When Al₃InAs₃Sb [R3m, rhombohedral] is calculated with PET-OMAD-S (machine-learned potential), the bulk elastic modulus is 58 GPa.
When Pb₂SnCd₃As₃Sb₃ [Cm, monoclinic] is calculated with PBEsol, the bulk elastic modulus is 43 GPa.
When Mn9SiGe2 [P-3m1] is calculated with r²SCAN, the bulk elastic modulus is 113 GPa.
We ran r²SCAN on Cd₂Mg₂TeSe₃ [C2, monoclinic] and found that its bulk elastic modulus is 47 GPa.
We ran MACE-MPA-0 (machine-learned potential) on Ni₂CoSb [P4/mmm, tetragonal] and found that its bulk elastic modulus is 165 GPa.
When PtV₅C₂ [Immm, orthorhombic] is calculated with PBEsol, the bulk elastic modulus is 262 GPa.
When TaNbC [Pmc21] is calculated with PBEsol, the bulk elastic modulus is 258 GPa.
When AuHf₄S₈ [F-43m, cubic] is calculated with PET-OMat-S (machine-learned potential), the bulk elastic modulus is 66 GPa.